| formula | space group | case | functional | remark | result |
|---|---|---|---|---|---|
| initially bare Al(111), then modified (added O: 7.3 per nm²) | - | recoil ejection of Al from the surface, kick along the outward normal to the Al atom, which has 8 Al-Al and 2 Al-O bonds to the surface and lies 0.70 Å below the highest atom, 0.83 nm² cell at 0 K | r2SCAN molecular dynamics | this method missed its lab check on differences between elements' cohesive energies | critical recoil energy 6.89 eV; recoil-threshold to frozen-atom-removal energy ratio 1.09 |
| a-In-Ga-O (cation ratio In:Ga = 1:5) | - | O atom (bonded to 4 Ga at 1.87 to 2.18 Å), defect-free, quenched sample 8 | LAK on r2SCAN geometries | such values missed their lab check; a learned potential made the glass | ¹⁷O quadrupolar coupling constant C_Q -2.50 MHz |
| SiH4 adsorbed on the Si-terminated Mo3Si(110) surface pre-covered by 6.7 I nm⁻² | - | 1.35 nm² cell | rev-vdW-DF2 | an adsorbed state may be short-lived | Bader charge on the adsorbate (net) -0.01 e; work function change upon adsorption, ΔΦ 0.00 eV; wavenumber of the stiffest harmonic adsorbate mode 2181 1/cm |
| Al3Hf | #139 | free-standing 0.97 nm diameter [110] nanowire, D022 structure, 24 atoms per repeat, as Al18Hf6, 300 K, current along the wire | r²SCAN | not checked against measurements | ballistic conductance G_b 4.92 G₀; conductance per unit cross-section in the ballistic limit 0.518 ×10¹⁵ S/m²; ballistic conductance per unit area relative to bulk 1.11; bulk-normalized conductivity (CRTA, same τ as bulk) 0.484 |
| a-Ga-Zn-O (cation ratio Ga:Zn = 1:2) | - | O atom (bonded to 1 Ga and 2 Zn at 1.79 to 1.96 Å) (the higher in coupling of 2 such), defect-free, quenched sample 6 | LAK on r2SCAN geometries | such values missed their lab check; a learned potential made the glass | ¹⁷O quadrupolar coupling constant C_Q 4.68 MHz |
| hydroxyl-covered monoclinic HfO2(001) with a bridging OH density of 7.6 × 10¹⁴ cm⁻² | - | surface Hf atom (bonded to 6 O, and to O of the adsorbate; 1.1 Å below the adsorbate-free surface's top heavy atom; one of 2 alike) beside intact adsorbed CO2, coverage 0.95 per nm² | r2SCAN ΔSCF on r2SCAN+rVV10 geometries | its lab check passed, but had no case like this; a bond of the surface opens; less sure for a transition metal in a compound | hafnium 4f7/2 core-electron binding energy shift (ΔCEBE) from the same level in the substrate 0.21 eV; Hf 4f7/2 core-level shift excluding final-state screening, relative to the same line of the substrate -0.01 eV; Hf 4f7/2 core-level shift from the substrate line (final-state part only) 0.22 eV |
| NiCl2 + HBr → NiBrCl + HCl TS (protolysis, gas phase) | - | triplet path | ωB97X-D3(BJ) | - | imaginary frequency magnitude 576 1/cm; Hirshfeld fragment charge (first reactant) -0.03 e; integrated spin density on the atoms of reactant 1 1.91 |
| Ta5N6 | P63/mcm | interstitial Ru | r²SCAN | - | Bader charge on Ru 0.83 e; magnetic moment on the Ru atom 0 Bohr magnetons; Ω_rel 6.6 Å^3; shortest Ru-N interatomic distance 2.11 Å |
| beta-silicon nitride | - | complex formed by silicon-site magnesium and silicon on the nitrogen site, on the N site with 3 Si neighbours at a mean 1.74 Å, net spin 1 μB at charge -2 and 0 μB at charge -3 | HSE06 | the pair isn't bound at some charges; such barriers missed their lab check, and real ones can be far lower | classical barrier for electron capture at charge state -2 (configuration-coordinate diagram) 0.05 eV; Marcus activation energy for electron capture by the defect in charge state -2 0.03 eV; Marcus barrier for hole capture in charge state -3 2.20 eV |
| cubic Sc2O3 | Ia-3 | Mg on Sc's site next to a vacancy of O, charge +1, on the Sc site with 6 O at 2.08 to 2.16 Å, atom: O with 3 Sc at 2.06 to 2.14 Å and 1 Mg at 2.11 Å, 2.1 Å from the defect | PBEsol ΔSCF on r2SCAN geometries | such values missed their lab check | ΔE_B(O 1s) relative to the perfect crystal 0.16 eV |
| reaction Mo(PhEt)2* → Mo(PhEt)* + PhEt* on Mo(321) | - | PhEt: ethylbenzene | harmonic transition-state theory on optB88-vdW//rev-vdW-DF2 | the same calculation in rev-vdW-DF2 missed its lab check on barriers; an adsorbate's ring lies on the surface, and has nearly left its metal; the barrier may be too low, as DFT didn't follow the whole path | log10 of the forward rate coefficient in s⁻¹ at 200 °C 10.0; log10 of the forward rate coefficient in s⁻¹ at 300 °C 10.6; log10 of the forward rate coefficient in s⁻¹ at 400 °C 10.9; log10(k_rev/s⁻¹) at 300 °C, per site at unit coverages 7.7 |
| gallium nitride | - | complex formed by gallium-site manganese and gallium-site tin, charge 0, spin 5/2, about C1 symmetry, nucleus: N with 2 Ga at 1.92 to 1.93 Å, 1 Sn at 2.00 Å and 1 Mn at 2.09 Å, 2.09 Å from the atom with the most spin | r2SCAN on HSE06 geometries | in a test radical the isotropic part was over 25% off the all-electron value | ¹⁴N Fermi contact hyperfine constant 2.92 MHz; ¹⁴N anisotropic hyperfine constant b (A∥ = a + 2b) 0.39 MHz |